First-principles data

compound	symmetry	case	theory	result
Mg₄TeSeCl₄	C2/m, monoclinic	-	LDA	computed band gap 1.71 eV
RhNi₃Pd₂	P4/mmm, tetragonal	-	r2SCAN	density of states within about 0.4 eV of the Fermi level 1.082 states/eV per atom; spin polarisation near the Fermi level -60.06 %; largest spin moment on one atom 0.992 μB
ScCrAs₂	R-3m, rhombohedral	(11-20) surface, t_film = 5.6 Å	PBEsol	computed band gap 0.00 eV
NaAsS₂	C2/c, monoclinic	(001) surface, t_film = 8.2 Å	r2SCAN	ionization potential 5.12 eV